First-principles data

crystal & case & functional & remark & Morse estimate of the anharmonic vibrational wave number [cm⁻¹] \\
\hline
α-cristobalite SiO2(101) with 4.9 single silanols per nm² & band of the O-H stretch of weakly hydrogen-bonded OH bonded to Si (the higher in wavenumber of 2 such; 2 modes per cell) at the reacting site before the step O-H* + SiH2I2 → O-SiH2I* + HI, 1.6 nm² cell & r2SCAN+rVV10 & such values missed their lab check in r2SCAN+rVV10; rough for a hydrogen-bonded group & 3582 \\
amorphous Si3N4 at surface coverages of 4.3 nm⁻² for NH2 and 4.3 nm⁻² for NH & band of the antisymmetric N-H stretch of hydrogen-bonded NH2 bonded to Si (one mode per cell) at the reacting site before the step N-H* + HfCl4 → N-HfCl3* + HCl, in-plane cell area of 1.2 nm² & r2SCAN+rVV10 & such values missed their lab check in r2SCAN+rVV10; one small patch, and a learned potential made the glass; rough for a hydrogen-bonded group & 3483 \\
amorphous InGaZnO4 surface carrying 6.9 × 10¹⁴ OH/cm² & band of the O-H stretch of weakly hydrogen-bonded OH bonded to Ga and W (one mode per cell) at the reacting site after the step O-H* + WF6 → O-WF5* + HF, in-plane cell area of 1.2 nm² & r2SCAN+rVV10 & such values missed their lab check in r2SCAN+rVV10; one small patch, and a learned potential made the glass; the product may have lower forms; rough for a hydrogen-bonded group & 3447 \\
hydroxylated α-Al2O3(0001) slab bearing 15.3 bridging OH per square nanometer of surface & band of the O-H stretch of hydrogen-bonded OH bonded to two Al (the 3rd highest in wavenumber of 4 such; one mode per cell) at the reacting site after the step O-H* + (O)2HfCl2* → (O)3HfCl* + HCl (earlier: HfCl4 binds at O-H and loses Cl as HCl, then the grafted group loses Cl as HCl to another O-H), in-plane cell area of 1.4 nm² & r2SCAN+rVV10 & such values missed their lab check in r2SCAN+rVV10; the product may have lower forms; rough for a hydrogen-bonded group & 3517 \\
fully OH-covered Si-face 4H-SiC(0001) surface (one OH on each surface Si) & band of the O-H stretch of weakly hydrogen-bonded OH bonded to Si (6 modes per cell) at the reacting site after the step O-H* + MoO2Cl2 → O-MoO2Cl* + HCl, in-plane cell area of 1.0 nm² & r2SCAN+rVV10 & an idealized termination; the product may have lower forms; rough for a hydrogen-bonded group & 3507 \\
AlN(0001) with 0.75 ML OH and 0.25 ML H2O on the top-layer Al atoms & band of the O-H stretch of weakly hydrogen-bonded OH bonded to Al (the lower in wavenumber of 2 such; 6 modes per cell), in-plane cell area of 1.0 nm² & r2SCAN+rVV10 & the slab has an unscreened polarization field; noisy force constants; rough for a hydrogen-bonded group & 3521 \\
hydroxylated monoclinic HfO2(-111) slab carrying 2.3 bridging and 2.3 terminal OH groups per square nanometer & band of the O-H stretch of hydrogen-bonded OH bonded to two Hf (2 modes per cell) at the reacting site before the step O-H* + MoOCl4 → O-MoOCl3* + HCl, in-plane cell area of 1.3 nm² & r2SCAN+rVV10 & such values missed their lab check in r2SCAN+rVV10; other bonds also changed, which the equation doesn't show; rough for a hydrogen-bonded group & 2811 \\